Co<sub>2</sub>Nb (space group #227), Cr<sub>Nb</sub>, on 1 of 8 sublattice sites / PBEsol+SOC (remark: doubtful) / total spin magnetic moment of the cell: 6.028 μ_B
Zn2Ti3O8 (space group C2/m), neutral Ti vacancy (site 1 of 2), 26-atom cell / B3PW91 / total spin magnetic moment of the cell: 4 μ_B / maximum spin magnetic moment on a single atom: 0.614 μ_B
Cl<sub>2</sub>H<sub>4</sub>O<sub>2</sub>V (space group #12), S<sub>Cl</sub>, on 1 of 10 sublattice sites / r²SCAN (remark: not the ground state) / total spin magnetic moment of the cell: 14 μ_B / maximum spin magnetic moment on a single atom: 2.394 μ_B
magnesium orthosilicate (Mg<sub>2</sub>SiO<sub>4</sub>) (space group #164), In<sub>Si</sub>, on 1 of 6 sublattice sites / PBEsol / total spin magnetic moment of the cell: 0.995 μ_B / maximum spin magnetic moment on a single atom: 0.159 μ_B
hexagonal magnesium boron nitride, Pd<sub>B</sub>, on 1 of 8 sublattice sites / mBEEF / total spin magnetic moment of the cell: 1 μ_B / maximum spin magnetic moment on a single atom: 0.627 μ_B
hexagonal zinc telluride (space group #186), Nb<sub>Zn</sub>, on 1 of 18 sublattice sites / PBEsol (remark: doubtful: the moment doesn't fit the electron count, so bands are partly filled on this k-mesh) / total spin magnetic moment of the cell: 2.75 μ_B / maximum spin magnetic moment on a single atom: 1.695 μ_B
BaGeSe<sub>4</sub>Sr (space group #11), As<sub>Se</sub> (site 2 of 3), on 1 of 16 sublattice sites / vdW-DF-C09 / total spin magnetic moment of the cell: 0.986 μ_B / maximum spin magnetic moment on a single atom: 0.627 μ_B
Ba<sub>2</sub>HO<sub>6</sub>Os (space group #8), V<sub>O</sub>[0] (site 5 of 5), 30-atom simulation cell / r2SCAN+rVV10 (remark: not the ground state) / total spin magnetic moment of the cell: 5 μ_B / maximum spin magnetic moment on a single atom: 0.833 μ_B
CsC2O2 (space group C2/m), B substituting for C, 1 in 16 / r²SCAN / total spin magnetic moment of the cell: 1 μ_B / maximum spin magnetic moment on a single atom: 0.110 μ_B
Br<sub>2</sub>Cl<sub>2</sub>Hf (space group #13), Se<sub>Br</sub>, on 1 of 12 sublattice sites / r2SCAN+D3(BJ) / total spin magnetic moment of the cell: 1 μ_B / maximum spin magnetic moment on a single atom: 0.573 μ_B
Cs<sub>2</sub>F<sub>4</sub>O<sub>2</sub>Os (space group #12), V<sub>O</sub>[0], 36-atom simulation cell / r2SCAN+D3(BJ)-ATM / total spin magnetic moment of the cell: 2 μ_B
Ca<sub>2</sub>MnSe<sub>4</sub>Sn (space group #10), Sn<sub>Se</sub>[0] (next to 3 Ca, 1 Mn and 2 Sn), 32-atom simulation cell / r²SCAN (remark: doubtful: the run may have ended in a false, metastable or unconverged electronic or spin state) / total spin magnetic moment of the cell: 22 μ_B